Calculated properties

Ta<sub>2</sub>CS<sub>2</sub>, isolated sheet by r2SCAN+SOC -> density of states within about 0.4 eV of the Fermi level 0.255 states/eV per atom
CrAsTe (Pca2<sub>1</sub>, orthorhombic), (100) face, slab thickness = 9.4 Å by HSE12 -> electron affinity 4.73 eV
ordered Rb<sub>1.5</sub>Na<sub>0.5</sub>WO<sub>4</sub> (P-3m1, trigonal), selenium on the oxygen site (SeO) (2-fold site), substitution level 1/24 by DFT (r2SCAN) -> lattice constant a 6.165 Å, lattice constant c 8.127 Å, mean distance from the doped site to its nearest neighbour 2.325 Å, change in volume per atom 3.411 %
YTi<sub>2</sub>Rh<sub>2</sub> (I4/mmm, tetragonal), neutral titanium-on-rhodium antisite defect (TiRh), pure-element reservoirs, 25-atom supercell by PET-OMat-S (machine-learned potential) -> formation energy 2.75 eV
Sc<sub>4</sub>RuCo (I422, tetragonal) by hybrid DFT (HSE06) -> density of states within about 0.4 eV of the Fermi level 0.695 states/eV per atom
TaWMo<sub>2</sub>Se<sub>8</sub> (Imm2, orthorhombic), gallium on the molybdenum site (GaMo), substitution level 1/4 by r2SCAN+D3(BJ) -> substitution energy 3.80 eV
chalcopyrite MgSiP<sub>2</sub>, ruthenium on the magnesium site (RuMg), substitution level 1/10 by DFT (r2SCAN) -> net spin moment of the cell 2 μB, largest spin moment on one atom 1.090 μB
η-UO<sub>3</sub>, (100) face, slab thickness = 10.4 Å by N12 (remark: doubtful: it includes the strain energy of another functional's geometry) -> surface energy 0.51 J/m²
W2MoS6 (P1), Cl substituting for S (site 5 of 6), 1 in 24 by r2SCAN+D3(BJ) -> substitution energy 1.28 eV
CoRh<sub>2</sub>SeS<sub>3</sub> (R-3m, rhombohedral) by SevenNet-0 (machine-learned potential) -> elastic Debye temperature 252.6 K
CaAuBi<sub>2</sub> (I4/mmm, tetragonal), (100) face, slab thickness = 11.7 Å by hybrid DFT (HSE06) -> calculated band gap 0.00 eV
beta-Ge<sub>3</sub>N<sub>4</sub> (P6<sub>3</sub>/m, hexagonal), scandium on the germanium site (ScGe), substitution level 1/12 by DFT (r2SCAN) -> substitution energy -1.06 eV
TlGaF<sub>6</sub> (R-3, rhombohedral), germanium on the thallium site (GeTl), substitution level 1/4 by DFT (r2SCAN) (remark: doubtful) -> substitution energy -1.47 eV
V<sub>4</sub>PS<sub>8</sub> (F-43m, cubic), neutral vanadium-on-sulfur antisite defect (4-fold site), pure-element reservoirs, 26-atom supercell by DFT (r2SCAN) (remark: doubtful: it includes the strain energy of another functional's geometry) -> formation energy 1.95 eV
CdIn<sub>7</sub>Se<sub>8</sub> (Cm, monoclinic), pair in the far arrangement by rVV10 -> interaction energy of the pair (negative for attraction) 0.050 eV
InGa<sub>2</sub>As<sub>2</sub>Sb (I-4m2, tetragonal), (100) face, slab thickness = 4.2 Å by DFT-PBEsol -> ionization energy 4.87 eV